Simulation summary

MEAM (force field) run on Ti₂Al (P6̄2m, hexagonal), (101̄0) surface, t_film = 13.0 Å finished: γ_surf = 1.90 J/m²
LDA run on Ir₂CoZn, slab model of the (110) surface, about 8 Å thick, with nickel in place of the outermost cobalt (remark: doubtful) finished: work function φ = 5.14 eV
PBEsol run on Ru₂Rh₂Co (Immm, orthorhombic) finished: magnetic moment = 0.17 μB per atom
HSE06 run on Ag₂AlGaSTe₃ (P1, triclinic) finished: ρ = 5.349 g cm⁻³, mean nearest-neighbour distance = 2.493 Å, cell parameter a = 6.168 Å, unit-cell edge length b = 6.290 Å, cell length c = 7.224 Å, mean Ga–neighbor distance (4 nearest neighbors) = 2.554 Å
r2SCAN run on Sc3Ir2In3, (10-10) film, about 13 Å thick (on the ordered crystal's own axes), with Y for the outermost Sc finished: theoretical E_gap = 0.00 eV
PET-OMat-S (machine-learned potential) run on In₂SnBr₂I₂ (P1̄, triclinic), neutral Br_{I} center, 35-atom supercell, elemental reference states finished: defect formation energy = -0.44 eV
PET-OMat-S (machine-learned potential) run on Pt3Ag2 (R-3m) finished: volume per atom = 16.2 Å³ per atom
LDA run on Ga7N3As4 (R3), neutral Ga vacancy (site 3 of 3), 42-atom cell, from the pure elements (remark: doubtful: it includes the strain energy of another functional's geometry) finished: defect formation energy = 3.47 eV
r²SCAN+D3(BJ)-ATM run on Nb₂CuC (P6₃/mmc, hexagonal), neutral V_{C} center, 32-atom supercell, elemental reference states finished: defect formation energy = 2.52 eV
MS-PBEl run on Nb2AlC MAX phase (P63/mmc) finished: density of electronic states g(E) within roughly 0.4 eV on either side of the Fermi level = 0.362 states/eV per atom
PBEsol run on SrLa₅In₆ (Immm, orthorhombic) finished: density of electronic states g(E) within roughly 0.4 eV on either side of the Fermi level = 0.764 states/eV per atom
PBEsol run on Mg₂Pd₃Zn₄ (C2/m, monoclinic), (010) surface, t_film = 7.8 Å finished: theoretical E_gap = 0.00 eV
r2SCAN run on IrRh₅Pt₄ (P4/mmm, tetragonal) finished: heat of formation = -0.03 eV atom⁻¹
PBEsol run on MgBeZn2O4 (I-42m) finished: volume per atom = 10.4 Å³ per atom
r2SCAN run on Ta₂W₃S₁₀ (Cm, monoclinic), 2D slab, number of layers: 2 finished: density of electronic states g(E) within roughly 0.2 eV on either side of the Fermi level = 0.302 states/eV per atom
r2SCAN run on K4Ca4AsP3 (I4mm) finished: excess enthalpy over a mechanical mixture of P4/nmm KCaAs and P4/nmm KCaP = 0.715 meV per atom